DFT results

HISS predicts that a Si dangling bond (backed by three Si, a centre of the Pb family) with P in place of the Si near the interface of interface between Si₂N₂O and Si(001) (depth in Si = 0.9 Å, relative to interface 1) (remark: one site in one model; not checked against measurements) has a passivation reaction energy (negative if exothermic) exchanging atoms with black P and Si (Fermi level at mid-gap of Si) of -1.04 eV.